According to r2SCAN meta-GGA, Ba2AuAl7 (P-4m2) has a CIELAB lightness L* of 82, a redness (a*) of -1, a b* (CIELAB color) of 0.00 and a chroma in the CIE L*a*b* colour space of 1.